{"formula": "a-InGaZnO4 obtained at a quenching rate of 270 K ps⁻¹", "case": "In atom (bonded to 4 O; 3.15 Å from the defect) at an O vacancy holding one H (charge -1; as H on metal; the missing O was bonded to 2 In, 1 Ga and 1 Zn; nearest metals In at 1.9 Å, Ga at 1.9 Å, Zn at 2.0 Å, In at 2.7 Å and Ga at 3.6 Å)", "xc": "r2SCAN meta-GGA", "remark": "not checked against measurements; a learned potential made the glass; it may ionize in a larger cell; metals trap two of the electrons, and in HSE06 such forms are almost never as stable as charge +1; without the cell's charged background, about 0.2 eV higher per unit of positive charge; with the core hole its sign may differ", "initial-state In 1s binding energy relative to the average for indium in the defect-free film [eV]": 0.22, "initial-state ΔBE(In 1s) vs. the same atom without the defect [eV]": 0.17}